RhNiLa₂Ge₆ in No. 38 by LAK (remark: doubtful: it includes the strain energy of another functional's geometry) -> mixing energy relative to LaRhGe₃ and LaNiGe₃ in the I4mm structure -1.178 meV per atom